First-principles data

Formula	Symmetry	Case	Theory	Remark	Result
copper	Fm-3m	free-standing (111) slab, 2.27 nm thick,, 11-atomic-layer film with current flowing along [10-1] at 300 K	r2SCAN meta-GGA	not checked against measurements	ballistic-limit G/W (chemical potential shift Δμ = -0.2 eV) 33.8 G₀/nm; ballistic-limit G/W (chemical potential shift Δμ = -0.1 eV) 34.2 G₀/nm; ballistic-limit G/W (chemical potential shift Δμ = +0.1 eV) 34.9 G₀/nm; ballistic-limit G/W (chemical potential shift Δμ = +0.2 eV) 34.8 G₀/nm
gas-phase reaction InMe3 + NH3 → InMe2(NH2) + CH4	-	-	CCSD(T)//PBE0-D3(BJ)	not checked against measurements	reaction enthalpy at 298 K -47.0 kJ mol⁻¹